Simulation summary

Within PET-OMAD-S (machine-learned potential), trigonal MgGeN2 in #156 is found to have a formation enthalpy of -0.5 eV per atom.
orthorhombic Hf2ZrTiO8 in #25 was studied in PBEsol, where its a-axis length equals 3.515 Å, its b equals 7.053 Å, its c equals 5.154 Å, its density equals 8.112 g/cc and its mean nearest-neighbour distance equals 1.994 Å.